DFT results

MgNiTi4O8 (space group F-43m) was studied in GGA-PBEsol, where its atomic volume equals 10.5 A^3/atom.
Within GGA-PBEsol, Li2ZrMoO4 (space group P-6m2) (biaxially strained by -1.5% in the (0001) plane) is found to have a unit cell dimension a of 2.889 Å, a c-axis length of 10.59 Å, a D_calc of 5.750 g/cm3, an average nearest-neighbor distance ⟨d_NN⟩ of 2.050 Å, a distance from zirconium to the closest atom in its first coordination shell of 2.189 Å and a maximum first-shell Zr–neighbour separation r_max of 2.189 Å.
Within LDA, Si6Ge5Sn (space group P3m1) (remark: doubtful: the gap is so narrow that the bands may be crossed or inverted) is found to have a theoretical direct band gap of 0.119 eV.
Fe6CoNi (space group Amm2) (-0.5% biaxial strain in the (001) plane) was studied in GGA-PBEsol, where its maximum first-shell Ni–neighbour separation r_max equals 2.467 Å and its strain perpendicular to the (001) plane equals 0.372 %.